Computed values

When Ru2OsAl6 in C222 (carriers: electrons, per-atom: 0.02) is calculated with r2SCAN, the SC transition temperature (r2SCAN, electron-doped, 0.02 e⁻/atom) is 0.0 K, the r2SCAN superconducting transition temperature from anisotropic theory with 0.02 added electrons per atom is 0.0 K, the r2SCAN λ_ep at 0.02 e⁻/atom doping is 0.20 and the logarithmic average phonon frequency ω_log at a doping of 0.02 electrons per atom in r2SCAN is 27.6 meV.